Calculated properties

Calculations on interstitial H in monoclinic HfO2 (P21/c) with r2SCAN yield a Bader charge of the H atom (defect charge +1) of 0.59 e and a Bader charge of the H atom (defect charge -1) of -0.53 e.

Calculations on acetone adsorbed on Ru(0001), with a full layer of H in fcc hollows (coverage 0.99 per nm², reacted: C3H7O (with H from the surface, on Ru)) with vdW-DF2 (remark: not checked against measurements; other products may be lower) yield a reactive adsorption energy from the gas (negative if exothermic) of -0.70 eV.

With HSE06, we obtain for C on Se's site in zinc-blende ZnSe (F-43m) a zero phonon line (hole capture at charge -2) of 1.24 eV, a relaxation energy (hole capture at charge -2) of 0.38 eV, a mean phonon energy (hole capture at charge -2) of 32 meV, a lower bound on the Huang Rhys factor (hole capture at charge -2) of 12.1, a classical barrier to nonradiative capture (hole capture at charge -2) of 0.49 eV and an emission peak if radiative (hole capture at charge -2) of 0.86 eV.

With B2GP-PLYP-D3(BJ)//ωB97X-D3(BJ), we obtain for the gas-phase dissociation BMe(OH2) → B(OH2) + CH3 (remark: not checked against measurements) a bond dissociation energy at 0 K of 3.85 eV.

With ωB97M-V/SMD//B3LYP-D4, we obtain for the aqueous cleavage of the Ti-O bond of Ti(OH)3-OSi(OH)3 (a cluster model of a silicate of Ti) by HCl (3 further explicit waters, etchant at 1 mol/L, its parts already together, a path on which the metal first binds the new group) (remark: this method missed its lab check; includes the metal's uptake of water; the metal may hold too few waters; forms with a further bridge, which can be much lower, were left out) a Gibbs energy of the product complex relative to the separated reactants (25 °C) of 9.9 kJ/mol.

With transition-state theory on r2SCAN+rVV10, we obtain for the reaction PH3(g) → PH2* + H* (dissociative adsorption; PH2 goes to the Ga atom and H to the As atom) at a threefold atom at the trench's edge and the dimer atom that it bears (bare Ga and bare As) on clean GaAs(001) with the β2(2×4) reconstruction (lateral cell area of 2.55 nm²) (remark: this method missed its lab check on barriers) a log10 of the rate of crossing the barrier in s⁻¹ (from the gas at 1 Torr, per free site, 400 °C) of -0.5, a log10 of the rate of crossing the barrier in s⁻¹ (from the gas at 1 Torr, per free site, 550 °C) of 0.1, a log10 of the rate of crossing the barrier in s⁻¹ (from the gas at 1 Torr, per free site, 700 °C) of 0.5, a log10 of the rate constant of crossing the barrier in s⁻¹ (from the adsorbed state, 400 °C) of 4.0, a log10 of the rate constant of crossing the barrier in s⁻¹ (from the adsorbed state, 550 °C) of 5.5 and a log10 of the rate constant of crossing the barrier in s⁻¹ (from the adsorbed state, 700 °C) of 6.6.

Calculations on the nickel vacancy on the Al/Ni-terminated (110) face of NiAl in the CsCl structure (bulk-truncated surface) with r2SCAN (remark: not checked against measurements) yield a Vineyard attempt frequency (across [001]) of 16 THz and a magnitude of the saddle's imaginary frequency (across [001]) of 2.5 THz.

With HSE06-D3//r2SCAN+rVV10, we obtain for H2S adsorbed on monolayer MoSe2 (freestanding) (undissociated, 0.66 molecules/nm²) (remark: not checked against measurements) an adsorption energy (negative if bound) of -0.26 eV.